* FeAl6 (Cmcm): r2SCAN electrical resistivity of a square nanowire 8 nm wide at room temperature (r2SCAN) 43.8 micro-ohm cm
* YAg4Al2 (I4/mmm): r2SCAN mass density 7.46 g/cm3, energy above the lowest-energy combination of other phases 38 meV atom⁻¹, cohesive energy 3.51 eV atom⁻¹, DOS at EF 0.38 per eV per atom
* weberite-type calcium pyroantimonate: r2SCAN formation enthalpy -2.36 eV atom⁻¹
* ilmenite-type zinc metasilicate(0001) surface (R-3): r2SCAN specific surface energy 0.69 J m-2